First-principles data

At the HSE06-D3(BJ)//r2SCAN+rVV10 level, the reaction Sn(tfac)3* + Htfac(g) → Sn(tfac)4* + H* (on O) (tfac = trifluoroacetylacetonate) at a top Sn atom (originally bonded to 5 O) on bare rutile SnO2(110) (1.29 nm² cell) (remark: not checked against measurements; a state may be metastable; crowded by its periodic images; sensitive to the slab's thickness) shows a reaction energy of the ligand's uptake of -0.69 eV.

According to r2SCAN+rVV10, the reaction SrBr* + F* + SiBr4(g) → SrBr2* + SiFBr3(g) at a top Sr atom (originally bonded to 7 F) on SrF2(111) (1.29 nm² cell) (remark: not checked against measurements; a state may be metastable) has a reaction energy of the ligand's uptake of -0.71 eV.

At the RPBE//r2SCAN+rVV10 level, the reaction Sn(N2H4)* + N2H4(g) → Sn(N2H4)2* at a top Sn atom (originally bonded to 6 F) on SnF₄ (001) (periodic surface cell, 1.65 nm² in area) (remark: not checked against measurements) shows a reaction energy of the ligand's uptake of -0.57 eV.

According to RPBE//r2SCAN+rVV10, the reaction Ga(C2H5)2* + F* + C2H6(g) → Ga(C2H5)3* + HF(g) at the added Ga atom (originally bonded to 6 F) on GaF₃(01-12) plus one GaF₃ unit (periodic surface cell, 2.01 nm² in area) (remark: not checked against measurements; a state may be metastable) has a reaction energy of the ligand's uptake of 2.12 eV.